With LAK on r²SCAN geometries, we obtain for an O atom (of a hydroxyl; neighbours Ga at 1.93 Å (which has 5 O), Ga at 2.11 Å (4 O); H at 0.968 Å; 0.97 Å from the defect) at interstitial H (charge -1; as a hydroxyl; nearest metals Ga at 2.4 Å, Ga at 2.6 Å, Zn at 2.7 Å, Ga at 3.0 Å and Ga at 3.2 Å) in amorphous GaZnO_x (Ga/Zn = 5/1) (remark: such values missed their lab check; a learned potential made the glass; metals trap two of the electrons; includes a lasting rearrangement of the glass) a C_Q(¹⁷O) of 7.60 MHz and a η (EFG) of 0.83. With r²SCAN on HSE06 geometries, we obtain for Be on B's site next to Be on B's site in h-BN (space group P63/mmc) (at the measured lattice, charge +1, spin 3/2, about C1 symmetry, nucleus: N with 2 B at 1.42 to 1.44 Å and 1 Be at 1.57 Å, 2.75 Å from the atom with the most spin) (remark: in a test radical the isotropic part was over 25% off the all-electron value) an isotropic ¹⁴N hfcc of 5.54 MHz and a ¹⁴N dipolar HFCC A_dip (A∥ = A_iso + 2A_dip) of 4.98 MHz. With r²SCAN, we obtain for an O atom (bonded to 1 In and 2 Ga; 2.69 Å from the defect) at an O vacancy holding two H (charge +2; as one H on metal and a hydroxyl; the missing O was bonded to 1 In, 1 Ga and 1 Zn; nearest metals Ga at 2.1 Å, Zn at 2.2 Å, In at 2.7 Å, Ga at 2.8 Å and Zn at 3.1 Å) in amorphous In-Ga-Zn oxide (In:Ga:Zn = 1:4:1) (remark: such values missed their lab check; a learned potential made the glass) a C_Q(¹⁷O) of 5.95 MHz and a η (EFG) of 0.21. Calculations on Sc in place of one Ti atom 4.6 Å below the Si/Ti-terminated C54-TiSi2(131) surface (axes a < b < c) with BEEF-vdW on rescaled rev-vdW-DF2 geometries (remark: the same calculation in rev-vdW-DF2 missed its lab check on pure metals) yield a formation energy of substitutional Sc on the Ti site (referenced to the elemental solids) of 0.74 eV. Calculations on the S(N)–Zn(Ga) complex in Ga1 N1 (Cs geometry, charge q = 0) with HSE06 at r²SCAN's lattice yield an average distance between the defect S atom and 3 neighboring Ga atoms of 2.234 angstrom. With r²SCAN on r²SCAN+rVV10 geometries, we obtain for one He atom in amorphous GeO2 network (at one cell's bottleneck, in a ring of 8 Ge and 8 O atoms, centred 2.24 Å from the nearest atom of the undisturbed glass, closest contact He to O 2.38 Å) (remark: not checked against measurements; a learned potential made the glass) an Ea for permeation (highest transition state on the easiest route through the glass vs. the free gas) of 0.21 eV and a diffusion activation energy ED (maximum along the most favourable pathway through the glass, measured from the most stable site) of 0.21 eV. Calculations on an O atom (bonded to 2 In and 2 Zn; 3.65 Å from the defect) at interstitial H (charge -1; as a hydroxyl; nearest metals Zn at 2.4 Å, Zn at 2.5 Å, In at 2.9 Å, Zn at 3.0 Å and In at 3.1 Å) in amorphous In-Zn oxide (In:Zn = 1:2) with r²SCAN (remark: not checked against measurements; a learned potential made the glass; it may ionize in a larger cell; metals trap two of the electrons, and in HSE06 such forms are almost never as stable as charge +1; includes a lasting rearrangement of the glass; without the cell's charged background, about 0.2 eV higher per unit of positive charge; with the core hole its sign may differ) yield a ΔEB(O 1s, initial state) with respect to the pristine-film O average of -0.43 eV and an initial-state chemical shift of the O 1s XPS binding energy from the same atom's defect-free value of -0.40 eV. With PBEsol on HSE06 geometries, we obtain for the N(O)–F(i) complex in monoclinic ZrO2 (space group No. 14) (charge -1, spin 1/2, on the O site with 3 Zr at a mean 2.09 Å, about C1 symmetry, nucleus: Zr with 7 O at 2.05 to 2.29 Å, 4.4 Å from the atom with the most spin) (remark: this charge is never the stable one) a quadrupolar coupling constant of ⁹¹Zr of -28.9 MHz and a ∫(ρ↑ − ρ↓) dV over the atom's Voronoi cell of 0.006 electrons. With ωB97X-D3(BJ), we obtain for the gas-phase ligand exchange Cu(hfac)(vtms) + BH3 → CuH(vtms) + BH2OC(CF3)(CHC(CF3)(O)) (hfac: hexafluoroacetylacetonate, vtms: vinyltrimethylsilane, SiC5H12) a molar reaction entropy ΔrS at T = 298 K and p = 1 bar of 36.5 J/(mol K) and a vibrational zero-point term in ΔrH of 8.6 kJ/mol. With LAK on r²SCAN geometries, we obtain for an H atom (neighbours Ga at 1.63 Å (which has 3 O), In at 2.33 Å (5 O); nearest O at 2.79 and 2.96 Å) at an O vacancy holding one H (charge +1; as H on metal; the missing O was bonded to 2 In and 1 Ga; nearest metals Ga at 2.0 Å, In at 2.3 Å, In at 2.7 Å, Zn at 3.7 Å and Ga at 3.8 Å) in amorphous phase of In-Ga-Zn-O with 10:1:1 cation stoichiometry (remark: such values missed their lab check, which had only other elements; a learned potential made the glass) a quadrupolar coupling C_Q(²H) of 0.063 MHz and a η (EFG) of 0.18. With DLPNO-CCSD(T)/CBS//B3LYP-D4 plus ωB97M-V/SMD solvation, we obtain for silicon oxidation by aqueous HOCl in the cluster approximation (Si-Si bond of Si(SiH3)(OH)2-SiH3) (1 M etchant, 3 extra explicit solvent waters, competing path to the lowest found, oxidation in multiple steps) (remark: this method missed its lab check; only the oxidant's O transfer was searched, and its Cl transfer may be much faster) an activation free energy at 25 °C (largest rise from the reactants or any earlier minimum) of 88.9 kJ/mol. Calculations on InAs (space group F-43m) (in tension along [210], other stresses relaxed) with r²SCAN yield an energy relative to the unstrained structure at 26.2% tensile strain of 283.1 meV/atom and an energy relative to the unstrained structure at 27.5% tensile strain of 300.2 meV/atom. With r²SCAN, we obtain for a Ga atom (bonded to 4 O; 3.85 Å from the defect) at an O vacancy (charge 0; the missing O was bonded to 2 Ga and 1 Zn; nearest metals Ga at 1.7 Å, Zn at 1.7 Å, Ga at 2.4 Å, Ga at 3.2 Å and Ga at 3.5 Å) in amorphous GaZnO_x (Ga/Zn = 2/1) (remark: such values missed their lab check; a learned potential made the glass) a C_Q (e²qQ/h) of ⁷¹Ga of -11.7 MHz and a η (EFG) of 0.44. Calculations on monoclinic P21/c HfO2 with 6.25% cation-site Gd doping and 1.56% of O sites vacant for charge compensation (in-plane lattice fixed to the polar phase's (111) plane at +2% biaxial strain, most stable orientation of this phase, one Hf30Gd2O63 special quasirandom structure) with GGA-PBEsol (remark: not checked against measurements) yield a relative energy with respect to the ferroelectric Pca2_1 film of -6.4 meV per formula unit. Calculations on the reaction GeCl3* + H* → GeCl2* + HCl(g) (elimination from an adsorbed fragment; the group's Cl leaves with the other site's H) at the two atoms of one dimer (Si-GeCl3 and Si-H) on otherwise saturated H/Si(001)-(2×1) surface (in-plane supercell area of 2.36 nm²) with HSE06-D3(BJ)//r²SCAN+rVV10 (remark: not checked against measurements; the path's product lies well above the lowest; the saddle may be that of another motion) yield a reverse activation energy relative to the adsorbed products of 0.02 eV. With r²SCAN-D4//ωB97X-D3(BJ), we obtain for the gas-phase protolysis TaCl5 + PH3 → Ta(PH2)Cl4 + HCl (remark: the same calculation in ωB97M-V missed its lab check on activation energies; the saddle lies below the separated products) an activation enthalpy ΔH‡ at 298 K for the singlet pathway from isolated reactants of 80.7 kJ/mol. With harmonic transition-state theory on rev-vdW-DF2, we obtain for the SiH(CH3)3* → Si(CH3)3* + H* step on the (111) facet of Ir precovered with 1.9 hfac per nm² (1.61 nm² cell, hfac: hexafluoroacetylacetonate) (remark: this method missed its lab check on clean surfaces' barriers; any barrier to entering the layer is left out; may be too fast, as any rise to the separated fragments isn't counted) a log₁₀ of the reaction probability per gas-surface collision at 300 °C, without blocking by the layer of -0.8. Calculations on the reaction OH(surface) + 1/2 Cl2(g) → Cl(surface) + 1/2 O2(g) + 1/2 H2(g) on Ge(100)-(2×1), with one OH and one H on each dimer, and every OH on the same side of the row, after replacing 1.6 OH per nm² by Cl (1.28 nm² cell) with HSE06//r²SCAN+rVV10 (remark: r2SCAN+rVV10 missed its lab check on metals) yield a mean ΔE_rxn from zero up to this coverage of 1.02 eV. Calculations on interstitial O near the interface of SiO2 on 4H-SiC(1-100) (0.0 Å into the 4H-SiC from interface 2, bonded to 1 C + 1 Si at charge +1, bonded to 2 Si at charge -2, Fermi level at the VBM of 4H-SiC, against O2 molecules) with HSE (remark: one site in one model; not checked against measurements) yield a defect formation energy E_f for q = +1 of -0.49 eV and a defect formation energy E_f for q = 0 of -0.60 eV. With HSE, we obtain for vanadium substituting for Si paired with a Si vacancy in 4H-SiC (space group No. 186) (4H polytype, charge -2, spin 1/2, on the hexagonal site of Si and the quasi-cubic site of Si, about C1 symmetry, nucleus: Si with 4 C at 1.83 to 1.91 Å, 1.83 Å from the atom with the most spin, the higher in isotropic coupling's size of 2 such) (remark: the ground state is unsure; the isotropic part lacks core polarization) a ²⁹Si A-tensor principal component of least magnitude of 28.6 MHz, a ²⁹Si A-tensor principal component of second-largest magnitude of 30.6 MHz and a ²⁹Si A-tensor eigenvalue of greatest magnitude of 32.8 MHz. With r²SCAN with a full core hole, we obtain for an O atom (neighbours In at 2.19 Å (which has 5 O), In at 2.21 Å (5 O), In at 2.23 Å (6 O), In at 2.34 Å (5 O)) in amorphous In-Zn oxide (In:Zn = 5:1) (defect-free, quenched sample 4, 1 eV broadening, energy scale calibrated to ZnO's measured peak) (remark: such values missed their lab check; a learned potential made the glass) an oxygen K-edge photoabsorption onset (defined by σ reaching 0.25 Mb) of 531.23 eV, a center of gravity of the O K-edge absorption from 528 to 548 eV of 538.11 eV, an energy position of peak 1 of 2 in the O K-edge X-ray absorption near-edge structure of 532.9 eV and an O K-edge NEXAFS peak energy (2nd peak out of 2) of 536.7 eV. With optB86b-vdW, we obtain for monolayer PtSe2 on a polar monolayer of CuGaP2Se6 (√3×√3 on 1×1 cells, rotated by 30°, the polar layer strained to fit, as the polar layer's dipole switches from away from PtSe2 to toward it) (remark: not checked against measurements) a change in the electrostatic potential step ΔV (vacuum above minus vacuum below) of 0.737 V, a variation of the conduction band offset (CBO), taken as PtSe2 minus the polar layer of -0.655 eV and a change in the average electrostatic potential at the PtSe2 atoms relative to that at the polar-layer atoms of 0.459 V. Calculations on a Ga atom (bonded to 4 O; 3.89 Å from the defect) at interstitial H (charge -1; as a hydroxyl; nearest metals Ga at 2.4 Å, Ga at 2.6 Å, Ga at 2.8 Å, Ga at 2.8 Å and Ga at 2.9 Å) in amorphous form of Ga2O3 with HSE06 on r²SCAN geometries (remark: such values missed their lab check; a learned potential made the glass; metals trap two of the electrons) yield a C_Q (e²qQ/h) of ⁷¹Ga of -21.3 MHz. Calculations on a W atom (in F6W; bonded to 6 F, and to O of the surface) of reacted WF6 (split into F5W (on O and Zn) and F (on Zn)) on fluorinated ZnO(10-10) surface of wurtzite, 11.9 F per nm² (areal coverage of 0.75 per square nanometer) with r²SCAN ΔSCF on r²SCAN+rVV10 geometries (remark: not checked against measurements; the surface is metastable, as it has a lower form; other products may be lower; less sure, as electrons probably drifted into a level that the hole pulls down; less sure for a transition metal in a compound) yield a W 4f7/2 XPS peak shift in binding energy, referenced to W with 6 bonded F neighbours in WF6 vapour of -2.02 eV and a W 4f7/2 BE shift due to final-state effects, referenced to W with 6 bonded F neighbors in WF6 vapor of -1.88 eV.